Computed values

## amorphous SiO2 with 4.1 OH per 100 Å² of surface, RuO4 adsorbed on a full inhibitor layer of butyl(dimethylamino)dimethylsilane (bound by SiMe2(nBu)(NMe2) + H* → SiC6H15* + C2H7N; 2.1 per nm²), 1.45 nm² periodic slab model
transition-state theory on rev-vdW-DF2//r2SCAN+rVV10 results
remark: not checked against measurements; one patch of a glass that a learned potential made; the slab has a lower form; with estimated vibrations
Arrhenius activation energy for molecular desorption (250 °C): 0.38 eV
log10 of the rate coefficient for molecular desorption in s⁻¹ at 150 °C: 10.8
log10 of the rate coefficient for molecular desorption in s⁻¹ at 250 °C: 11.7
log10 of the rate coefficient for molecular desorption in s⁻¹ at 350 °C: 12.3

## indium gallium zinc oxide (space group No. 10), Os substitutional on Ga (Os_Ga), cation-ordered cell, minimum-energy defect configuration for every charge state
r2SCAN results
remark: the spin is unsure; not checked against measurements
lowest principal value of the defect elastic dipole, q = +1, Fermi energy at the valence-band maximum (expansion positive): 5.7 eV
middle of the three eigenvalues of the elastic dipole P, charge state q = +1, Fermi level pinned at the VBM, P > 0 for expansion: 5.8 eV
highest elastic dipole principal value for the defect with charge +1, Fermi level at the top of the valence band (expansion positive): 10.4 eV